Simulation summary

r²SCAN+rVV10 run on a free-standing (011) film of 3 cation layers cut from non-polar orthorhombic (Pbcn) Hf0.5Zr0.5O2, indexed on a 4.9 × 5.7 × 5.2 Å cell, Hf and Zr in alternate planes, bare (remark: not checked against measurements; it may have no barrier to the lower form; only metastable) finished: mean cation Bader charge Q_B in cation layer 1 from the higher-vacuum-level side = 2.55 e, mean cation Bader charge Q_B in cation layer 2 from the higher-vacuum-level side = 2.62 e, mean cation Bader charge Q_B in cation layer 3 from the higher-vacuum-level side = 2.51 e
CCSD(T)//ωB97X-D3(BJ) run on ionizing collision of an electron with a free VBr2 molecule producing VBr + Br⁺ + 2e (remark: not checked against measurements) finished: thermochemical threshold at 0 K = 15.95 eV
optB88-vdW//rev-vdW-DF2 run on AlH(CH3)2_ad on the NiAl(110) facet terminated by both Al and Ni and already bearing Cl adatoms at an areal density of 7.5 nm⁻², simulation cell of 0.94 nm² in the surface plane (remark: the same calculation in rev-vdW-DF2 missed its lab check on clean surfaces; the layer rearranges into a higher form than its reference, and a lower one may exist) finished: binding energy to the surface (negative if bound) = -1.65 eV, adsorption energy penalty vs. the clean surface (positive = weaker binding) = 0.07 eV
DFT (PBEsol) run on tetragonal (P42/nmc) Hf0.5Zr0.5O2 with Dy on 18.8% of the cation sites and compensating vacancies on 4.69% of the O sites, stress-free, one quasi-random Hf13Zr13Dy6O61 cell (remark: not checked against measurements; the tetragonal cell is distorted, and is tetragonal only on average; nearer to cubic than to tetragonal) finished: shortest pseudocubic lattice parameter = 5.121 angstrom, intermediate pseudocubic lattice parameter = 5.131 angstrom, longest cell edge in the pseudocubic setting = 5.131 angstrom
r²SCAN ΔSCF run on non-crystalline In-Zn oxide of metal composition In:Zn = 1:1, In atom (with a share of the trapped electrons; neighbours O at 2.13, 2.20, 2.25 and 2.26 Å; nearest metal In at 2.97 Å; 1.69 Å from the defect) at an O vacancy (charge 0; the missing O was bonded to 2 In and 1 Zn; nearest metals In at 1.7 Å, Zn at 1.7 Å, In at 1.8 Å, Zn at 3.4 Å and Zn at 3.5 Å) (remark: not checked against measurements; a learned potential made the glass) finished: core-electron binding energy shift ΔCEBE of In 3d from the In mean in the defect-free film = -0.25 eV
r²SCAN with HSE06 band edges run on B-Ta2O5, interstitial platinum (Pt_i) (remark: a lower state may be missing; spin-orbit coupling matters here, and is left out; less sure for a partly filled d or f shell; the host's gap is unsure) finished: transition level ε(2+/0) measured from the VBM = 2.74 eV, transition level ε(2+/0) measured down from the CBM = 2.00 eV
DLPNO-CCSD(T)/CBS//B3LYP-D4 plus ωB97M-V/SMD solvation run on wet-etch step in which aqueous OH⁻ breaks the Si-O bond of the SiO2 cluster model Si(OH)2F-OSi(OH)3, with 3 extra explicit water molecules and 1 M etchant, via an associative route (remark: this method missed its lab check) finished: Gibbs free energy barrier at 25 °C (largest rise from the reactants or any preceding minimum) = 44.3 kJ mol⁻¹, log10 of the reaction rate per bond in 1/s from the Eyring equation at 25 °C with 1 M etchant = 5.0
DFT (r2SCAN) run on nitrogen substituting for oxygen in amorphous indium gallium oxide with In:Ga = 1:5, O site originally coordinated by two Ga (1.87, 1.94 Å) and one In (2.16 Å), Fermi level at the CBM, referenced to ½N2 and ½O2 (remark: a learned potential made the glass; not checked against measurements, and a related check on crystals missed; a single hole may be bound too weakly; one site in one model) finished: defect formation energy E^f[X^q] for q = 0 = 4.46 eV
DD-r²SCAN run on monoclinic HfO2 (space group P21/c), Co on Hf's site, net spin 2 μB at charge +1 and 3 μB at charge 0, in a metastable form at charge 0 (remark: the same atoms are lower as another defect; the spin is unsure; a lower electronic state was found; such values missed their lab check) finished: vertical luminescence energy for conduction-band electron capture, initial defect charge +1 = 4.37 eV
r²SCAN+rVV10 run on Si3N4 in non-crystalline form, one H2 molecule, one cell's bottleneck, 4 Si/4 N ring, center 1.8 Å from nearest undisplaced glass atom, min. contact H–Si 1.87 Å (remark: not checked against measurements; a learned potential made the glass; for the intact gas, which may also react with the glass) finished: overall permeation barrier along the optimal minimum-energy path (MEP) through the glass, referenced to the isolated gas species = 3.15 eV, diffusion barrier (highest point on the lowest-barrier path through the glass, relative to the lowest-energy site) = 2.98 eV, zero-point energy correction to the permeation barrier = 0.23 eV
hybrid DFT (HSE06) run on anatase TiO2 (space group I41/amd, #141), interstitial carbon (C_i), chemical potentials referenced to the elemental phases (remark: a lower state may be missing; not checked against measurements) finished: formation energy (E_F = E_g/2) = -2.38 eV, lowest-formation-energy charge state at midgap = 4 e, E_form at the VBM (q = +4) = -9.74 eV
r²SCAN-D4/SMD//B3LYP-D4 run on the aqueous oxidation of the Ge-Ge bond of Ge(GeH3)2F-GeH3 (a cluster model of germanium) by HO2⁻, 3 further explicit waters, etchant at 1 mol/L, multistep oxidation (remark: this method missed its lab check) finished: G_rel of the reactant complex (RC) at 25 °C, with the infinitely separated reactants set to zero = 17.4 kJ mol⁻¹, free energy of the adduct intermediate relative to the isolated reactants at 25 °C = -9.1 kJ mol⁻¹, Gibbs free energy of TS2 (Ge–O bond formation, Ge–Ge and O–O bond cleavage) relative to the separated reactants at 25 °C = 28.1 kJ mol⁻¹, Gibbs free energy change from the separated reactants to the product complex at 25 °C = -363.0 kJ mol⁻¹
r²SCAN+rVV10 run on TiN(111), with a full layer of O in the places of the next N, band of the symmetric Ti-O stretch of O bonded to three Ti (mixed with the motion of the slab's own bonds; the 3rd highest in wavenumber of 3 such; 2 modes per cell), lateral cell size 0.9 nm² (remark: such values missed their lab check in r2SCAN+rVV10; an idealized termination; less sure, as it couples to atoms that were held) finished: harmonic band position averaged over modes with intensities as weights = 311 cm-1
DLPNO-CCSD(T)/CBS//B3LYP-D4 plus ωB97M-V/SMD solvation run on Si-N bond-breaking reaction in wet etching of silicon nitride by aqueous HF plus H3O⁺ (cluster model Si(NH2)3-NH2), 3 more waters included explicitly, 1 mol dm⁻³ etchant with its components already associated, proceeds associatively, not by the lowest path found (remark: this method missed its lab check; ωB97M-V's Si-N barriers are far below those from measured etch rates) finished: Gibbs free energy barrier at 25 °C (largest rise from the reactants or any preceding minimum) = 31.7 kJ mol⁻¹
ωB97M-V//ωB97X-D3(BJ) run on gas-phase dissociation RhCp(thf) → RhCp + THF, thf: tetrahydrofuran (remark: not checked against measurements) finished: D_0 = 0.76 eV
PBEsol + a Boltzmann size-effect model run on Heusler Cu2ZrAl (space group Fm-3m), averaged over orientations, single crystal with fully diffuse surfaces (remark: not checked against measurements; its bulk resistivity comes from a calculation that missed its lab check) finished: ρ(295 K) of a square wire, w = h = 5 nm = 41.3 μΩ·cm, ρ(295 K) of a square wire, w = h = 10 nm = 28.8 μΩ·cm, ρ(295 K) of a square wire, w = h = 20 nm = 22.8 μΩ·cm, ρ(295 K) of a square wire, w = h = 50 nm = 19.4 μΩ·cm
rev-vdW-DF2 run on adlayer of MoCp on Mo/N-terminated β-Mo2N(001), simulation cell of 1.08 nm² in the surface plane (remark: not checked against measurements; a forced packing, past saturation) finished: E_form per adsorbate (mean, 5.6 nm⁻², reference states Mo(s), CH4(g), H2(g)) = 5.91 eV
r²SCAN-D4//ωB97X-D3(BJ) run on gas-phase dissociative ionization e⁻ + SnMe3(OSiH3) → SnMe2(OSiH3)⁺ + CH3 + 2 e⁻ (remark: not checked against measurements) finished: thermochemical threshold at 0 K = 9.45 eV
a collision-limit estimate on r²SCAN-D4//PBE0-D3(BJ) run on gas-phase reaction InMe2 → InMe + Me (remark: not checked against measurements) finished: maximum possible log10 k∞ at 200 °C, k∞ in s⁻¹ = 4.3, maximum possible log10 k∞ at 300 °C, k∞ in s⁻¹ = 6.4, maximum possible log10 k∞ at 400 °C, k∞ in s⁻¹ = 7.9
HSE06 on r²SCAN geometries run on amorphous multicomponent oxide with In, Ga and Zn cations in a mole ratio of 1:3:6, Zn atom (bonded to 4 O at 1.86 to 2.15 Å), pristine structure from quench run 1 (remark: such values missed their lab check; a learned potential made the glass) finished: ⁶⁷Zn C_Q = -29.0 MHz
PBEsol on r²SCAN geometries run on Al3Sc (space group Pm-3m), Pd on Sc's site (remark: not checked against measurements) finished: Pd impurity formation energy, referenced to bulk Pd and bulk Sc = 1.24 eV
RPBE//rev-vdW-DF2 run on breakdown of CCHNCC already adsorbed on nickel (111) into CCHNC* and adsorbed C finished: energy barrier for the surface reaction from the adsorbed initial state = 1.43 eV
DFT (r2SCAN) run on am-InGaZnO4, O atom (bonded to 3 Ga; 3.03 Å from the defect) at interstitial H (charge -1; as H on metal; nearest metals Ga at 1.6 Å, Zn at 1.7 Å, In at 2.9 Å, Zn at 3.0 Å and Zn at 3.5 Å) (remark: not checked against measurements; a learned potential made the glass; usually not the lowest form at this charge; includes a lasting rearrangement of the glass; without the cell's charged background, about 0.2 eV higher per unit of positive charge; with the core hole its sign may differ) finished: initial-state ΔBE(O 1s) vs. the O mean in the defect-free film = 0.22 eV, ΔE_B(O 1s, initial state) with respect to the same site in the defect-free cell = 0.17 eV
PBEsol on rescaled r²SCAN geometries run on Rh (space group Fm-3m, #225), unsupported (100) film with a thickness of 1.14 nm, made, at 300 K, for charge transport in the [011] direction in a slab of 6 atomic planes (remark: not checked against measurements) finished: conductance per unit width in the ballistic limit = 27.4 G₀/nm, ballistic conductance per unit cross-sectional area = 1.87 ×10¹⁵ S/m², ballistic conductance per unit area normalised by its bulk value = 0.805, ratio of electrical conductivity to that of the bulk for a common constant relaxation time = 0.634
RPBE on r²SCAN+rVV10 geometries run on Fe adatom on freestanding h-BN monolayer with one B vacancy and 3 O substituents on its rim (remark: not checked against measurements; assumes that the spin changes freely) finished: ΔE‡ for passage through the sheet, relative to the landing site = 1.76 eV
r²SCAN-D4//ωB97X-D3(BJ) run on the gas-phase dissociative ionization e⁻ + TeH(NEtMe) → Te(NEtMe) + H⁺ + 2 e⁻ (remark: not checked against measurements) finished: thermochemical threshold at 0 K = 16.01 eV
PBE0-D3(BJ) run on gas-phase reaction Ge(tBu)4 → GeH(tBu)3 + Me2C=CH2 finished: absolute value of the TS imaginary frequency = 1410 cm-1, breaking C-H bond length in the transition state = 1.366 angstrom, breaking Ge-C bond length in the transition state = 2.774 angstrom, Ge-H distance of the forming bond at the TS = 1.713 angstrom
transition-state theory on r²SCAN+rVV10 (no better than guessing on published processes) run on bare W(110) versus amorphous Si3N4 with 4.3 NH2 and 4.3 NH per nm², initial uptake of Mo(CO)6 after the inhibitor butyltrihydroxysilane (100 Pa; a layer with a one-molecule gap in each cell wherever it stays), precursor supplied at 10 Pa (remark: this method missed its lab check on sticking probabilities; first steps on ideal surfaces, not a film's selectivity; one patch of a glass that a learned potential made; the limits are for a further step that takes 1 s or no time; the slab has a lower form; this approach missed its lab check on selectivity; uptake on Si3N4 may be too high; uptake on W(110) is rough) finished: lower bound on the uptake rate on W(110) relative to that on Si3N4 at 150 °C, as log10 = -10.5, lower bound on the uptake rate on W(110) relative to that on Si3N4 at 250 °C, as log10 = -11.3, lower bound on the uptake rate on W(110) relative to that on Si3N4 at 350 °C, as log10 = -11.9, upper bound for the uptake rate on W(110) relative to that on Si3N4, as log10, at 150 °C = -6.3, upper bound for the uptake rate on W(110) relative to that on Si3N4, as log10, at 250 °C = -5.4, upper bound for the uptake rate on W(110) relative to that on Si3N4, as log10, at 350 °C = -4.8
LAK on r²SCAN geometries run on am-Ga2O3, O atom (bonded to 3 Ga at 1.85 to 2.17 Å), pristine structure from quench run 4 (remark: such values missed their lab check; a learned potential made the glass) finished: oxygen-17 quadrupolar coupling C_Q = 5.40 MHz
transition-state theory on RPBE-D3(0) on r²SCAN+rVV10 geometries run on one He atom on free-standing pristine monolayer 1H-WSe2 (remark: not checked against measurements; the top may be in a higher spin state; rough, by a factor of ten or more; no tunnelling) finished: log10 of the crossing frequency in s⁻¹ through a single pore from the gas at 1 bar, 25 °C = -80.5, log10 of the crossing frequency in s⁻¹ through a single pore from the gas at 1 bar, 400 °C = -32.0
r²SCAN+rVV10//rev-vdW-DF2 run on CCCHCO on W(110) (remark: the same calculation in rev-vdW-DF2 missed its lab check) finished: formation energy referenced to gas-phase CH4, H2O and H2 = 3.41 eV
DFT (r2SCAN) run on Pd (space group Fm-3m, #225), vacancy-trapped oxygen, O in 3-fold Pd coordination (remark: run without spin, though r2SCAN would give the crystal moments; rough, from a coarse k-mesh) finished: relaxation volume ΔV_rel = 0.8 Å3